DFT results

Formula; Space group; Case; Method; Remark; A(⁹¹Zr) principal value (smallest in magnitude) [MHz]; A(⁹¹Zr) principal value (middle in magnitude) [MHz]; A(⁹¹Zr) principal value (largest in magnitude) [MHz]
monoclinic zirconia; P21/c; F dopant on an O site, charge 0, spin 1/2, on the O site with 3 Zr at a mean 2.09 Å, about C1 symmetry, nucleus: Zr with 7 O at 2.03 to 2.29 Å, 3.95 Å from the atom with the most spin; DFT-HSE06; "hardly checked against measurements for such a metal; much of the isotropic part may be the PAW potential's error; the isotropic part is numerically unsure by about 3 MHz; the orbital term is left out, and may be large; the isotropic part lacks core polarization"; 4.78; 5.60; 7.66
HfZrO4; Pc; N on O's site next to a vacancy of O, polar orthorhombic phase, Hf and Zr in alternate (001) planes, charge 0, spin 1/2, on the O site with 1 Hf and 2 Zr at a mean 2.11 Å and the O site with 2 Hf and 2 Zr at a mean 2.19 Å, about C1 symmetry, nucleus: Zr with 6 O at 2.10 to 2.22 Å, with the most spin; DFT-HSE06; "the isotropic part is numerically unsure by about 3 MHz; the isotropic part lacks core polarization"; -124; -128; -175